Computed values

compound & symmetry & case & theory & remark & result \\
\hline
monoclinic Y$_{6}$ZnSe$_{5}$ & C2/m, no. 12 & neutral Zn self-interstitial (Zn$_{i}$), 36-atom supercell & DFT-PBEsol & - & mean density of states in a window of roughly ±0.4 eV centred on E$_{F}$ 0.417 states/eV per atom \\
monoclinic LaRh$_{2}$PtB & P2/m, no. 10 & - & DFT-PBEsol & - & mean density of states in a window of roughly ±0.4 eV centred on E$_{F}$ 0.239 states/eV per atom \\
Pt2S2SeTe & Cm & neutral Cu interstitial, 36-atom cell & hybrid DFT (HSE06) & - & mean density of states in a window of roughly ±0.4 eV centred on E$_{F}$ 0.217 states/eV per atom \\
mitrofanovite Pt$_{3}$Te$_{4}$ & - & Zr-for-Pt substitution (Zr$_{Pt}$) (next to 3 Pt and 3 Te), on 1 of 12 sublattice sites & optB88-vdW & - & mean density of states in a window of roughly ±0.4 eV centred on E$_{F}$ 0.389 states/eV per atom \\
Ir3InAl2 & P4/mmm & neutral N interstitial, 24-atom cell & r2SCAN-L & - & mean density of states in a window of roughly ±0.4 eV centred on E$_{F}$ 0.282 states/eV per atom \\
tetragonal YbRhIn$_{5}$ & P4/mmm, no. 123 & La-for-Yb substitution (La$_{Yb}$), on 1 of 4 sublattice sites & hybrid DFT (HSE06) & doubtful & mean density of states in a window of roughly ±0.4 eV centred on E$_{F}$ 0.286 states/eV per atom \\
tetragonal Ti$_{4}$NbC$_{4}$ & I4/m, no. 87 & - & hybrid DFT (HSE06) & - & mean density of states in a window of roughly ±0.4 eV centred on E$_{F}$ 0.292 states/eV per atom \\
tetragonal V$_{5}$B$_{2}$Ge & I4/mcm, no. 140 & - & DFT-PBEsol & - & mean density of states in a window of roughly ±0.4 eV centred on E$_{F}$ 0.473 states/eV per atom \\
tetragonal KNa$_{2}$CrO$_{4}$ & I$\bar{4}$2m, no. 121 & - & DFT (r2SCAN) & doubtful & mean density of states in a window of roughly ±0.4 eV centred on E$_{F}$ 0.242 states/eV per atom \\
Mg2Pt4AlSi3 & P-4m2 & neutral Pt-on-Si antisite (8-fold site), 40-atom cell & hybrid DFT (HSE06) & - & mean density of states in a window of roughly ±0.4 eV centred on E$_{F}$ 0.278 states/eV per atom \\
orthorhombic ordered Sc$_{2}$Zn$_{3}$Si$_{0.5}$Ge$_{0.5}$ & Fmm2, no. 42 & - & DFT (r2SCAN) & - & mean density of states in a window of roughly ±0.4 eV centred on E$_{F}$ 0.513 states/eV per atom \\
tetragonal Sc$_{2}$Cu$_{2}$Bi & P4/mbm, no. 127 & neutral Sc vacancy (V$_{Sc}$), 30-atom supercell & GAM & - & mean density of states in a window of roughly ±0.4 eV centred on E$_{F}$ 0.683 states/eV per atom \\
hexagonal Hf$_{5}$Ir$_{3}$ & P6$_{3}$/mcm, no. 193 & - & r2SCAN+SOC & - & mean density of states in a window of roughly ±0.4 eV centred on E$_{F}$ 0.816 states/eV per atom \\
Hf2AlGe4 & P-4m2 & W substituting for Hf, 1 in 8 & DFT-PBEsol & - & mean density of states in a window of roughly ±0.4 eV centred on E$_{F}$ 0.283 states/eV per atom \\
trigonal Co$_{2}$Ga$_{3}$ & P$\bar{3}$m1, no. 164 & Hg-for-Ga substitution (Hg$_{Ga}$) (11-fold site), 11.1% Hg-doped & DFT-PBEsol & - & mean density of states in a window of roughly ±0.4 eV centred on E$_{F}$ 0.849 states/eV per atom; spin polarization near the Fermi level -6.48 %; net spin magnetisation per cell 0.682 μ_B; maximum local spin moment 0.183 μ_B \\
SrPtGe & P213 & - & r2SCAN+D3(BJ)+SOC & - & mean density of states in a window of roughly ±0.4 eV centred on E$_{F}$ 0.241 states/eV per atom \\